Calculated properties

When one Ca atom on suspended single-layer 1H-MoSe$_2$ with two vertically aligned Se vacancies, one per face (transition-state structure for through-plane migration across the sheet) is calculated with r²SCAN+rVV10, the vertical distance from the sheet midplane is 0.00 Å, the electrons lost by Ca according to Bader charge analysis is 1.22 e, the m$_{Hirshfeld}$(Ca) is 0.00 μB, the total spin moment of the cell is 0.0 μB, the minimum Ca–Mo separation is 2.58 Å and the minimum Ca–Se separation is 3.15 Å.
When Ni(111) substrate under thermal ALD of Ni (Ni(dmap)2 dose, then NH$_3$) (doses: 10 Pa for 2 s then 100 Pa for 10 s, with 5 s purges, dmap: 1-dimethylamino-2-propoxide) is calculated with a mean-field microkinetic model on r²SCAN+rVV10//rev-vdW-DF2 (worse than guessing on published processes) (remark: this model missed its lab check; the model has no sink for the precursor's carbon, so any that stays limits growth; saturation is unsure, as dense layers rebuild the surface; self-limited growth, with solid C favoured), the net growth per cycle (GPC) of Ni at 200 °C is 1.3 atoms/nm².
We ran hybrid DFT (HSE06) on a substitutional Li impurity at the Al site next to a substitutional C impurity at the N site in aluminum nitride (AlN) (charge 0, spin 1/2, about Cs symmetry, nucleus: N with 1 C at 1.55 Å and 3 Al at 1.87 to 2.04 Å, 1.55 Å from the atom with the most spin) (remark: this charge is never the stable one) and found that its atomic p spin population ρ$_p$ (PAW sphere) is 0.053 electrons.
We ran PBE0-D3(BJ)//ωB97X-D3(BJ) on the gas-phase dissociation YH(NMe2)2 → YH(NMe2) + NMe2 (remark: not checked against measurements) and found that its bond strength (BDE, 0 K) is 3.56 eV.
When interstitial copper near the interface between amorphous SiO$_2$ and the underlying amorphous InGaZnO$_4$ (d = 0.2 Å from interface 2 into a-InGaZnO$_4$, bonding: 4 O (q = +3), 2 O (q = +1)) is calculated with HISS (remark: one site in one model; not converged with the cell's size), the U_eff (q = +2) is 2.82 eV.
We ran PBEsol on r²SCAN+rVV10 geometries on free-standing TiO$_2$ in the rutile structure (P42/mnm, (001) slab, thickness = 10 cation layers) (p(2×2), 2 × (3 O → 2 N) per face per 84 Å² cell) (remark: not checked against measurements) and found that its E$_{surf}$ (mean of both faces, relative to the crystal and free NH3 and H2O at 0 K) is 2.98 J m⁻², its reaction energy per 3 O replaced by 2 N in the bare film, consuming NH$_3$ and releasing H$_2$O (negative if favorable) is 4.361 eV and its absolute vacuum-level difference between the two surfaces is 0.40 eV.
When ZnO:Hf (P63mc, [Hf] = 2.6×10²¹ cm⁻³, 6.25% of Zn sites) (periodically repeated neutral impurity with 3m point symmetry, at the pure host's r2SCAN lattice constants, SOC not included) is calculated with HSE06 on r²SCAN geometries (remark: not checked against measurements; another form is close in energy, and other methods may prefer it), the rms electron–impurity matrix element times supercell volume at momentum transfer 0.60 Å⁻¹, 1.05 eV from the band edge is 52 eV Å³.
We ran DFT (r2SCAN) on an O atom (bonded to 1 Ga and 3 Zn; 3.53 Å from the defect) at interstitial H (charge +1; as a hydroxyl; nearest metals Ga at 2.5 Å, In at 2.6 Å, In at 2.7 Å, Ga at 2.9 Å and Zn at 3.0 Å) in non-crystalline In–Ga–Zn oxide with [In]:[Ga]:[Zn] = 1:1:2 (remark: such values missed their lab check; a learned potential made the glass; the sign means little, as η is near 1) and found that its nuclear quadrupole coupling constant C_Q of ¹⁷O is -3.50 MHz and its asymmetry parameter η of the electric field gradient tensor is 0.98.
When a Cr monomer on Pd(111) is calculated with transition-state theory on r²SCAN+rVV10 with PBEsol's prefactor (remark: this method missed its lab check on barriers; the slab's magnetism may be an artefact), the per-path rate constant for hopping in the lowest-barrier direction at 25 °C is 1e+11 s⁻¹.
When Cl on O's site next to Ga on Zr's site in monoclinic ZrO2 [P21/c] (in its lowest form at each charge) is calculated with hybrid DFT (HSE06) (remark: it may have changed its form; not checked against measurements), the CTL (0/-2) referenced to the valence band edge, -2% in-plane biaxial strain on (001) is 5.271 eV.
We ran DFT (r2SCAN) on a substitutional Ti impurity at the Ga site next to a substitutional Li impurity at the Ga site in beta-gallium(III) oxide (q = -1, 6-fold coordinated Ga site, host Ga–O bond lengths 1.94–2.07 Å) (remark: such values missed their lab check) and found that its O 1s E$_B$(defective) − E$_B$(pristine) in the initial-state picture for an atom 1.3 Å from the defect centre is -0.13 eV, its O 1s E$_B$(defective) − E$_B$(pristine) in the initial-state picture for an atom 1.5 Å from the defect centre is -0.63 eV, its O 1s E$_B$(defective) − E$_B$(pristine) in the initial-state picture for an atom 2.4 Å from the defect centre is -1.26 eV, its O 1s binding energy shift from the defect-free crystal in the initial-state approximation, for one atom 2.5 Å from the defect centre (lower value of 2 site types at this distance) is -1.03 eV, its initial-state O 1s core-level binding energy shift relative to the pristine crystal for an atom 2.5 Å from the defect center (higher value of 2 inequivalent site types at that distance) is 0.04 eV and its O 1s E$_B$(defective) − E$_B$(pristine) in the initial-state picture for an atom 2.6 Å from the defect centre is -0.28 eV.
We ran optB88-vdW//rev-vdW-DF2 on Cl adatom on Ni-terminated δ-Ni$_2$Si(100) (b < a < c setting) with 15.3 Si nm⁻² preadsorbed (slab area 1.05 × 10⁻¹⁴ cm² per cell) (remark: the same calculation in rev-vdW-DF2 missed its lab check on clean surfaces) and found that its adsorption energy (negative values indicate binding) is -3.58 eV and its ΔΔE_ads vs. clean surface (positive = weaker binding) is -0.07 eV.
We ran ωB97X-D3(BJ) on the reaction of Ti(NH$_2$)$_2$Cl$_2$ with NH$_3$ to form Ti(NH$_2$)$_3$Cl and HCl in the gas phase and found that its entropy of activation at 298 K with respect to the free reactants (singlet channel, 1 bar standard state) is -149.8 J/(mol K) and its zero-point energy of the singlet transition state relative to the separated reactants is -4.3 kJ mol⁻¹.
We ran ωB97M-V/SMD//B3LYP-D4 on the aqueous cleavage of the Si-O bond of SiF3-OSiH3 (a cluster model of SiO2) by H3PO4 (1 further explicit water, etchant at 1 mol/L, associative path) (remark: this method missed its lab check) and found that its complexation free energy at 25 °C (reactant complex minus separated reactants) is 23.1 kJ mol⁻¹, its G$_{rel}$ of the 1st intermediate (adduct, T = 25 °C, referenced to separated reactants) is 16.8 kJ mol⁻¹, its relative free energy of TS2 at 25 °C (Si-O bond formation, separated reactants taken as zero) is 39.6 kJ mol⁻¹, its ΔG(IM2) relative to isolated reactants (adduct, T = 25 °C) is 31.4 kJ mol⁻¹, its free energy of adduct intermediate IM3 with respect to the isolated reactants at 25 °C is 34.8 kJ mol⁻¹ and its G(TS4) − G(separated reactants) for H transfer at 25 °C is 43.7 kJ mol⁻¹.
When the etch step (*O)SiF3 + H(g) → *O• + SiHF3(g) (H• breaking the last Si-O back bond, from the Si side; once the site has reacted with 1 HF) on α-quartz SiO$_2$(0001) surface with 9.7 F atoms/nm² (simulation box with 1.44 nm² in-plane area) is calculated with HSE06-D3(BJ)//r²SCAN+rVV10 with a ωB97M-V cluster correction (remark: not checked against measurements), the adsorption energy of the pre-reaction complex (negative if exothermic) is 0.03 eV, the relative energy of the separated products (separated reactants = 0) is 2.13 eV, the energy of reaction from infinitely separated reactants to surface-bound products prior to desorption is 1.71 eV and the E$_{des}$ of the gaseous product is 0.42 eV.
When an unsupported (110) film with a thickness of 0.78 nm, made of cubic tantalum mononitride (TaN) [Fm$\bar{3}$m] (number of atomic layers: 5, T: 300 K, transport axis: [1$\bar{1}$0]) is calculated with DFT (r2SCAN) (remark: not checked against measurements; magnetic here, unlike the bulk, perhaps spuriously), the ballistic conductance divided by width (G$_b$/W) is 6.20 G₀/nm, the G$_{ballistic}$/A is 0.618 ×10¹⁵ S/m², the bulk-normalized ballistic conductance per area is 0.375, the conductivity relative to bulk at the same constant relaxation time is 0.181 and the majority-spin ballistic conductance fraction G$_{maj}$/(G$_{maj}$ + G$_{min}$) is 47 %.
When O interstitial in amorphous In-Ga-Zn-O (In:Ga:Zn = 2:3:1) (site that relaxes to a peroxide ion in charge state 0, with one O bonded to Ga at 1.90 Å and In at 2.16 Å and the second O to Ga at 1.94 Å and Zn at 2.18 Å) is calculated with HSE06 (relaxed in HSE06) (remark: a learned potential made the glass; not checked against measurements, and a related check on crystals missed; one site in one model; includes a lasting rearrangement of the glass), the E$_c$ − ε(0/-) is 1.07 eV, the E$_c$ − ε(-/2-) is 1.73 eV, the ε(0/2-) − E$_v$ is 1.24 eV, the acceptor ionization energy (0/-) is 1.57 eV and the ε(-/2-) − E$_v$ is 0.91 eV.
We ran r²SCAN+rVV10 on rescaled rev-vdW-DF2 geometries on a layer of atomic O on the Al-terminated NiAl(100) surface (10.6 O atoms/nm²) (remark: the same calculation in rev-vdW-DF2 missed its lab check on pure metals; the clean slab may be magnetic; the layer reconstructs the surface, and other reconstructions may be lower; metastable, as a structure with a displaced host atom lies lower) and found that its ⟨E$_{ads}$⟩ per O, reference H$_2$O(g) − H$_2$(g), negative if exothermic is -2.07 eV.
We ran harmonic transition-state theory on RPBE//rev-vdW-DF2 on the elementary step CH$_3$OH* → CH$_3$* + OH* on Mo(110) at an O precoverage of 8.0 nm⁻² (slab area 1.12 × 10⁻¹⁴ cm² per cell) and found that its log10 k$_{fwd}$ (s⁻¹) at 200 °C is 2.6, its log10 k$_{fwd}$ (s⁻¹) at 300 °C is 4.6, its log10 k$_{fwd}$ (s⁻¹) at 400 °C is 6.1 and its log10 of the site-normalized backward rate constant in s⁻¹ at unit coverages, 300 °C is -3.4.
We ran r²SCAN+rVV10 on the band of the antisymmetric deformation of GeH3 bonded to Ge (mixed with the antisymmetric deformation of GeH3 bonded to Si; 2 modes per cell) at the reacting site after the step Ge2H6(g) → GeH3* + GeH3* (at the two atoms of one dimer (bare Si and bare Ge)) on otherwise H-covered Si(001)-2×1 (2.4 nm² cell) (remark: the product may have lower forms) and found that its portion of the band attributable to the stated motion is 56 %.
When the aqueous conversion of [Mg(C3H2O4)(OH)(H2O)3]⁻ (octahedral, singlet, ligand bound by 2 carboxyl O) to [Mg(C3H2O4)(OH)(H2O)2]⁻ (trigonal bipyramidal, singlet, ligand bound by 2 carboxyl O) (balanced by liquid water; ligand, in any protonation state: malonate) is calculated with r²SCAN-D4/SMD//B3LYP-D4 with no outer waters (remark: not checked against measurements), the standard Gibbs energy difference (products − reactants) at 25 °C is -1.4 kJ mol⁻¹.
When perovskite BaZrO$_3$ with 1 Zr replaced by Ce in a supercell of 8 formula units (fully relaxed, space group R$\bar{3}$, pseudocubic a ≤ b ≤ c, single-domain response at constant strain, 0 K) is calculated with DFT (LDA) (remark: the same calculation in r2SCAN+rVV10 missed its lab check), the static relative permittivity ε$_r$ (lowest principal value) is 42.4, the middle principal value of the diagonalised static permittivity tensor is 42.4 and the static relative permittivity ε$_r$ (maximum principal value) is 65.6.
When SiCl2I adsorbed on Co/Si-terminated CoSi2(110) is calculated with optB88-vdW//rev-vdW-DF2 (remark: the same calculation in rev-vdW-DF2 missed its lab check; some starts fell apart, so it may be short-lived), the formation energy referenced to gas-phase HCl, SiH$_4$, HI and H$_2$ is -3.92 eV.
When interstitial H next to a substitutional Mn impurity at the Ga site in gallium(III) nitride (GaN) (energetically preferred configuration in each charge state) is calculated with hybrid DFT (HSE06) (remark: not checked against measurements), the ε(+/0) − E$_v$ is 1.12 eV, the pressure coefficient of the energy separation from the VBM up to the (+1/0) level is 11 meV/GPa and the linear pressure coefficient of E$_{CBM}$ − ε(+1/0) is 27 meV/GPa.
We ran HSE06 ΔSCF on r²SCAN geometries on a substitutional Y impurity at the Hf site next to a substitutional F impurity at the O site in ordered Hf$_{0.5}$Zr$_{0.5}$O$_2$ [Pc] (polar orthorhombic phase, Hf and Zr in alternate (001) planes, charge 0, on the O site with 2 Hf at 2.04 to 2.13 Å and 1 Zr at 2.17 Å, atom: F with 1 Y at 2.20 Å, 1 Hf at 2.22 Å, 1 Zr at 2.22 Å and 6 O at 2.41 to 2.77 Å, part of the defect) (remark: such values missed their lab check, which had only other elements) and found that its F 1s core-level binding energy shift relative to substitutional F on the O site in charge state +1 is -0.16 eV.
We ran DFT (r2SCAN) on interstitial H next to a substitutional Ag impurity at the Zn site in zincblende zinc sulphide [F$\bar{4}$3m] (charge 0, C3v symmetry, local vibrational mode: the 2nd highest of 4, a bend or wag of H across its bond to S, 2-fold degenerate) and found that its mode kinetic energy fraction on the defect H is 0.92 and its fraction of the mode's kinetic energy on one S atom 1.37 Å from the defect H atom is 0.06.
We ran ωB97X-D3(BJ) on the gas-phase protolysis RhCl(PF3)2 + H2O2 → Rh(OOH)(PF3)2 + HCl and found that its length of the newly formed Rh–O bond in the first product is 1.98 Å, its MBO(Rh–O) for the new bond in the first product is 0.95, its q$_{Hirshfeld}$(Rh) in product 1 is 0.11 e, its new H–Cl bond length in the second product is 1.28 Å and its MBO(H–Cl) for the new bond in the second product is 0.99.
When a substitutional Ge impurity at the Zr site in orthorhombic PZO (PbZrO$_3$) [Pbam] (Δμ$_i$ = 0 for all elements, relative to the elemental phases) is calculated with rev-vdW-DF2 with HSE06 band edges (remark: not checked against measurements), the midgap formation energy is 5.88 eV and the most stable charge state with the Fermi level at midgap is 0.00 e.
We ran DFT (r2SCAN) on SiGe (F-43m) at a substitutional Zn doping level of 7.3×10²⁰ cm⁻³ (Ge-site dopant fraction x = 3.12%) (atomically ordered alloy, neutral dopants on a regular lattice, r2SCAN cell of the dopant-free crystal, SOC off) (remark: not checked against measurements) and found that its energy of the L valley above the CBM (undoped) is 0.421 eV and its conduction valley shift (E$_L$ − E$_c$)_doped − (E$_L$ − E$_c$)_undoped is 0.012 eV.
When Ag on Zn's site next to Sn on Zn's site in wurtzite ZnO [P63mc] (in its lowest form at each charge) is calculated with hybrid DFT (HSE06) (remark: not checked against measurements), the lowest principal value of the elastic dipole tensor for q = +2, E$_F$ = E$_{VBM}$ (positive = expansive) is 14.0 eV, the intermediate principal value of the elastic dipole tensor (positive = expansive) for charge state +2, Fermi level at the VBM is 17.3 eV and the maximum eigenvalue of the elastic dipole tensor P$_{ij}$ for q = +2 and E$_F$ = E$_{VBM}$ (positive = expansive) is 22.8 eV.
We ran hybrid DFT (HSE06) on a substitutional Zr impurity at the Y site next to a substitutional Al impurity at the Y site in cubic yttria [Ia$\bar{3}$] (charge 0, spin 1/2, on the Y site with 6 O at a mean 2.28 Å and the Y site with 6 O at a mean 2.28 Å, about C1 symmetry, nucleus: Y with 6 O at 2.24 to 2.42 Å, with the most spin) (remark: hardly checked against measurements for such a metal; the orbital term is left out, and may be large; the isotropic part lacks core polarization) and found that its ⁸⁹Y HFC principal value (smallest in magnitude) is -45.0 MHz, its ⁸⁹Y HFC principal value (middle in magnitude) is -46.5 MHz and its largest-magnitude principal value of the ⁸⁹Y hyperfine tensor is -58.7 MHz.
We ran RPBE//r²SCAN+rVV10 on the etch step (*Ge)3GeH + NF2(g) → (*Ge)3Ge• + NHF2(g) (NF2• taking H) on Ge(111):H (1 H per top Ge) (simulation box with 1.25 nm² in-plane area) (remark: r2SCAN+rVV10 missed its lab check on barriers; semilocal DFT tends to lower or remove radicals' barriers) and found that its activation energy E$_a$ with respect to the adsorbed reactant state is 0.27 eV, its transition-state energy relative to the separated reactants is 0.34 eV, its reverse activation energy relative to the adsorbed products is 0.47 eV and its effective barrier (largest energy rise from an earlier to a later state along the pathway, including desorption) is 0.34 eV.